Calculated properties

Zr2Ni3AuAl2 [P3m1] by r2SCAN => zz component of the Au electric-field-gradient tensor in its principal axis system -12.4 ×10²¹ V/m², electric field gradient asymmetry η at the gold nucleus 0.00, magnitude of CQ(Au) 164 MHz, highest zero-field quadrupole resonance frequency of the Au nuclei 82.1 MHz
Hf2AuAl3 [Fmmm] by r2SCAN => zz component of the Au electric-field-gradient tensor in its principal axis system 2.34 ×10²¹ V/m², electric field gradient asymmetry η at the gold nucleus 0.01, magnitude of CQ(Au) 31.0 MHz, highest zero-field quadrupole resonance frequency of the Au nuclei 15.5 MHz
CaCuN [Cmcm] by r²SCAN shifted to the HSE06 gap => linear absorption coefficient (direct transitions, 589 nm) 13 per μm
Ca4V2O9 [P-3c1] by GW (G0W0@r²SCAN) => calculated smallest valence-to-conduction band separation at the same k-point 3.74 eV
Y7Ir2Bi2 [Imm2], 193Ir nuclear gamma resonance (NGR) spectrum by r2SCAN => Ir quadrupole splitting -4.10 mm/s, zz component of the Ir electric-field-gradient tensor in its principal axis system -23.4 ×10²¹ V/m², electric field gradient asymmetry η at the iridium nucleus 0.94
TaVO5 [P21/c], Ta-site Co (Co_Ta), crystallographic site 4e, x/a = 0.06, y/b = 0.25, z/c = 0.36 by r²SCAN with HSE06 band edges => unpaired electron number in the q = +2 state 2
EuAuIn [Pnma], 197Au nuclear gamma resonance (NGR) spectrum by r2SCAN => Au quadrupole splitting 2.42 mm/s, zz component of the Au electric-field-gradient tensor in its principal axis system 22.7 ×10²¹ V/m², electric field gradient asymmetry η at the gold nucleus 0.21
Ba2MgB6O12 [R-3], 600 K by r2SCAN => frequency at which the normalised accumulated lattice thermal conductivity reaches 90% 179 cm^-1